Calculated properties

CuAg3Br4 [Pm-3m, no. 221]
functional: BLYP
remark: doubtful: it includes the strain energy of another functional's geometry
mixing energy relative to AgBr and CuBr in the Fm-3m structure: 21.46 meV atom⁻¹